DFT results

ZrTaSi (I4/mmm), +4.5% shear strain between [001] and [100]
functional: HSE06
calculated band gap: 0.00 eV